crystal & symmetry & system & theory & result & lab value \\
\hline
BaCuSn$_{2}$ & Cmcm & - & r2SCAN meta-GGA & crystallographic density D$_{x}$ 6.64 g cm⁻³; decomposition energy (negative if stable) 25 meV per atom; E$_{coh}$ per atom 3.61 eV per atom; D(E$_{F}$) 0.45 per eV per atom & - \\
Zr2CS MAX phase & P63/mmc & - & r2SCAN meta-GGA & ρ$_{ph}$(300 K) along the best-conducting direction (r2SCAN) 13.42 μΩ·cm; r2SCAN electrical resistivity anisotropy ratio (max/min) 2.02; Ziman resistivity ρ$_{e}$-ph at T = 77 K (r²SCAN) 1.32 μΩ·cm; temperature coefficient of resistivity (TCR) due to electron-phonon scattering at room temperature, calculated with r2SCAN 0.435 % per K; r2SCAN Drude scattering time τ at room temperature 28.5 fs; plasma energy ħω_p (r2SCAN) 3.26 eV & - \\
In$_{5}$Sb$_{4}$Te & I-4 & - & r2SCAN+rVV10 & net spin moment 0.00 μ_B/atom & - \\
InNa$_{7}$S$_{3}$ & P4/nmm & - & r2SCAN+rVV10 & max. atomic moment 0.09 Bohr magnetons; μ$_{0M}$ 0.00 T; abs(P(E$_{F}$)) 0.0 %; E(lowest non-FM order) − E(FM) 5 meV per magnetic atom & - \\
BeCH4Br2 & Pbcm & - & r2SCAN+D3 & formation energy per atom -0.58 eV per atom & - \\
SmCuS2 & P21/c & temperature: 300 & r2SCAN meta-GGA & largest eigenvalue of κ$_{lat}$ (r2SCAN, phonon BTE, T = 300 K) 1.89 W m⁻¹ K⁻¹; isotope-pure κ$_{ph}$ at room temperature, averaged over directions (BTE, r2SCAN) 1.70 W m⁻¹ K⁻¹; Γ$_{4ph}$/Γ$_{total}$ of heat-carrying phonons at room temperature (r2SCAN, BTE) 18 %; cutoff MFP giving half of the total lattice thermal conductivity at room temperature by the BTE with the r2SCAN meta-GGA 36.6 nm & - \\
LaPd$_{3}$Y$_{4}$ & P4/mmm & - & r2SCAN meta-GGA & computed band gap 0.00 eV & - \\
GeLaPd & Imm2 & - & a learned potential, quasi-harmonic to first order, on a structure that the potential relaxed and DFT didn't & α$_{c}$ (300 K, MLIP) 5.4 10⁻⁶/K & - \\
CaNa$_5$GeSb & P$\bar{6}$m2 & - & r2SCAN meta-GGA & crystallographic density D$_{x}$ 2.55 g cm⁻³; decomposition energy (negative if stable) 52 meV per atom; E$_{coh}$ per atom 2.16 eV per atom & - \\
As$_{3}$Sn & R-3m & - & r2SCAN meta-GGA & mean atomic volume 24.4 Å^3/atom & - \\
CuScTe$_{2}$ & Fd-3m & - & HSE06 hybrid DFT & crystallographic density D$_{x}$ 5.34 g cm⁻³ & - \\
alpha-NaFeO2-type SrHfN2 & R-3m & - & HSE06, on the structure from r2SCAN+rVV10, of the electrons alone, at long wavelengths & birefringence at the HSE06 level 0.152; HSE06 refractive index 2.733 & - \\
Na2AlO2 & R-3m & - & DFT (PBEsol) & crystallographic density D$_{x}$ 2.77 g cm⁻³; D(E$_{F}$) 0.07 per eV per atom & - \\
In$_{7}$Pd$_{2}$Pr & I4/mmm & - & r2SCAN+rVV10 & mean atomic volume 23.1 Å^3/atom & - \\
BeBrCl & C2/m & - & r2SCAN meta-GGA & optical dielectric constant 2.79 & - \\
AuGa$_{5}$Mg$_{3}$ & P-62m & - & r2SCAN meta-GGA & crystallographic density D$_{x}$ 6.31 g cm⁻³; E$_{coh}$ per atom 2.77 eV per atom; D(E$_{F}$) 0.284 per eV per atom & - \\
GeNa$_{3}$NiSr & P4/nmm & wavelength: 633, thickness: 10 & DFT (PBEsol) & minimum plasma frequency over polarization directions 2.72 eV; middle principal plasma frequency normalised by the highest 1; reflectance (633 nm) 70 %; localised surface plasmon Q factor (−ε$_{1}$/ε$_{2}$) for 633 nm light 1.50; lightness in CIE L*a*b* colour space 84; red–green coordinate a* 2 & - \\
Mg$_{3}$NNb & P-3m1 & - & DFT (PBEsol) & net spin moment 0.00 μ_B/atom & - \\
iron monoxide (FeO) & P4/nmm & - & r2SCAN meta-GGA & crystallographic density D$_{x}$ 6.21 g cm⁻³; D(E$_{F}$) 0.42 per eV per atom & FeO (Fm-3m): density 5870 kg/m³ \\
B$_{2}$K$_{3}$Nb$_{3}$O$_{12}$ & P31m & - & r2SCAN, of the electrons alone, at long wavelengths & RI 2.019; birefringence 0.023 & - \\
Zr3Mo2Al3B & Cmcm & - & r2SCAN meta-GGA & formation energy per atom -0.34 eV per atom & - \\
ZnSiSb2 & I-42d & - & r2SCAN meta-GGA & computed band gap 0.83 eV & - \\
Ba$_{3}$F$_{2}$In$_{2}$O$_{5}$ & I4/mmm & - & HSE06 hybrid DFT & optical dielectric constant 3.38; min ω$_{opt}$(Γ) 49 cm-1; highest phonon frequency at Γ with the non-analytical term correction 711 cm-1 & - \\
Ce$_{2}$N$_{2}$S & P-3m1 & temperature: 300 & Boltzmann equation in r2SCAN & Tr(κ$_{L}$)/3 (r2SCAN, T = 300 K) 14.5 W m⁻¹ K⁻¹ & - \\
CuZr2Se4 & Fd-3m & - & PBEsol, at 300 K with vibrations & vibrationally corrected PBEsol equilibrium volume at room temperature 22.57 Å^3/atom & - \\
KSn2I5 & I4/mcm & - & r2SCAN+rVV10, averaged at 300 K & average hole effective mass 1.65 m₀ & - \\
CaH$_{6}$IrK & P3m1 & - & r2SCAN meta-GGA & mean atomic volume 13.2 Å^3/atom & - \\
ordered Hg$_{0.5}$Zn$_{0.5}$Cl$_{2}$ & P-42c & - & the Bethe-Salpeter equation (on r2SCAN's bands) & BSE binding energy of the lowest singlet exciton 0.613 eV; splitting between the lowest singlet and the lowest bright exciton 0.000 meV; total oscillator strength density of the lowest-lying bright exciton 1.26 per nm³; oscillator strength f of the lowest-energy bright exciton, maximized over light polarization 3.8 per nm³; singlet–triplet energy gap ΔE$_{ST}$ 452.5 meV & - \\
HfO$_{3}$Rb$_{2}$ & Cmcm & - & HSE06 hybrid DFT & computed E$_{g}$^dir 5.08 eV & - \\
CaAg2 & Fd-3m & - & r2SCAN meta-GGA & crystallographic density D$_{x}$ 6.40 g cm⁻³; decomposition energy (negative if stable) 34 meV per atom; E$_{coh}$ per atom 2.85 eV per atom; D(E$_{F}$) 0.53 per eV per atom & - \\
rhombohedral lead(II) zirconate & R3m & - & r2SCAN meta-GGA & total (electronic + ionic) dielectric constant 45.5 & PbZrO3 (Pbam): static permittivity 110 (antiferroelectric) \\
Be$_{3}$CuLiMg & R3m & - & DFT (PBEsol) & ρ$_{el}$-ph (T = 300 K, lowest-resistivity direction) 7.64 μΩ·cm; ρ$_{max}$/ρ$_{min}$ over crystal directions 1.15; phonon contribution to the electrical resistivity at 77 K (Ziman formula) 0.43 μΩ·cm; phonon-limited TCR at room temperature 0.48 % per K; electron momentum relaxation time at room temperature (Drude model) 18.5 fs; Drude plasma frequency ω$_{p}$ from PBEsol 5.62 eV & - \\